Computed values

HZO (No. 7), Ga incorporated on the Hf sublattice, polar orthorhombic phase, Hf and Zr in alternate (001) planes, charge 0, spin 1/2, about C1 symmetry, nucleus: Zr with 7 O at 2.01 to 2.36 Å, 2.36 Å from the atom with the most spin | r2SCAN on HSE06 geometries (remark: a lower, rearranged state exists) | quadrupole coupling eQVzz/h of ⁹¹Zr: -44.4 MHz | net spin on the atom (in its Voronoi cell): -0.008 electrons
monoclinic zirconia, Cl incorporated on the O sublattice, charge +2, spin 1/2, on the O site with 3 Zr at a mean 2.09 Å, about C1 symmetry, nucleus: Zr with 6 O at 2.02 to 2.33 Å and 1 Cl at 2.45 Å, 2.33 Å from the atom with the most spin | r2SCAN on HSE06 geometries (remark: this charge is never the stable one; the sign means little, as η is near 1) | quadrupole coupling eQVzz/h of ⁹¹Zr: 29.2 MHz
zircon (ZrSiO₄), Si monovacancy, charge -1, spin 1/2, about C1 symmetry, nucleus: Zr with 8 O at 1.95 to 2.37 Å, 4.3 Å from the atom with the most spin | r2SCAN on HSE06 geometries (remark: the state is in doubt) | quadrupole coupling eQVzz/h of ⁹¹Zr: -43.9 MHz | net spin on the atom (in its Voronoi cell): 0.003 electrons
monoclinic HfO2 (P21/c), Zr on Hf's site, charge -1, spin 1/2, about C1 symmetry, nucleus: Zr with 7 O at 2.11 to 2.30 Å, part of the defect and with the most spin | PBEsol on HSE06 geometries (remark: not checked against measurements) | quadrupole coupling eQVzz/h of ⁹¹Zr: -21.3 MHz